Simulation summary

At the r2SCAN level, a 2D sheet of GeSeTe (P2_1/m, #11) (2-layer slab) shows an E_vac − EF of 4.6 eV.
According to r2SCAN+rVV10, ordered Si0.5Ge0.5 (P1, #1) has a computed largest Eg near the Fermi energy of 0.658 eV and a computed energy gap between occupied and unoccupied states of 0.658 eV. In the lab, Si0.5Ge0.5 (alloy, amorphous) shows an optical gap of 1.45 eV (film, hydrogenated a-Si,Ge:H, about 50 at.% Ge, glow discharge, Tauc plot).
According to HSE06, neutral antisite aluminum on the zinc sublattice in AlLaZn (Pnma, #62) (supercell size: 24 atoms, reference: pure elements) (remark: doubtful: it includes the strain energy of another functional's geometry) has an energy of formation of 0.0 eV.
At the HSE06 level, the neutral palladium vacancy (next to 1 Au, 8 Pd and 3 Sn) in AuPd8Sn2 (Immm, #71) (supercell of 33 atoms) shows a DOS near EF (about ±0.4 eV) of 0.286 states/eV per atom.